{"formula": "ordered Mg0.25Zn0.75Se", "sg": "No. 215", "case": "Bi_Mg, ordered alloy", "xc": "DD-RSH-CAM", "distance from the Bi atom to its nearest neighbour, Se (charge +1) [Å]": 2.78, "displacement of the Bi atom from the lattice site (charge +1) [Å]": 0.00, "distance from the Bi atom to its nearest neighbour, Se (charge 0) [Å]": 2.78, "displacement of the Bi atom from the lattice site (charge 0) [Å]": 0.70, "distance from the Bi atom to its nearest neighbour, Zn (charge -1) [Å]": 2.72, "displacement of the Bi atom from the lattice site (charge -1) [Å]": 0.73}